Ta2MoWN2 (P4mm), superlattice with 1/1 periodicity by MS2 (remark: doubtful: it includes the strain energy of another functional's geometry) -> E_form -0.78 eV per atom
Rh2PtTi2Al2 (P2_1/m), superlattice with 2/2 periodicity by r2SCAN-L (remark: doubtful: it includes the strain energy of another functional's geometry) -> E_form -0.80 eV per atom
HfTiW4N2 (P4mm), superlattice with 1/1 periodicity by r2SCAN -> E_form -0.84 eV per atom
MgTaAu2 (P4/mmm) by OFR2 -> E_form -0.27 eV per atom
Pd2Pb2SeS (P2_1), superlattice with 4/4 periodicity by rMS-RPBEl (remark: doubtful: it includes the strain energy of another functional's geometry) -> E_form -0.28 eV per atom
Nb2Pd3Pt3 (Pmmm), superlattice with 1/1 periodicity by r2SCAN+D3(BJ) -> E_form -0.61 eV per atom
Ti5Cr (P-62m) by LDA (remark: doubtful: it includes the strain energy of another functional's geometry) -> E_form 0.23 eV per atom
ordered Ta0.5Nb0.5Pd3 (P2_1/m), superlattice with 2/2 periodicity by r2SCAN -> E_form -0.46 eV per atom
Li2TaNbO4 (P-6m2), superlattice with 1/1 periodicity by r2SCAN -> E_form -2.65 eV per atom
Ca3MgN (Pm-3m) by HSE06 -> E_form -0.39 eV per atom
YNi (P6_3/mmc) by SevenNet-0 (machine-learned potential) -> E_form -0.39 eV per atom
Hf4Cr2ZnCd (Pmmm), superlattice with 2/2 periodicity by PBEsol -> E_form -0.01 eV per atom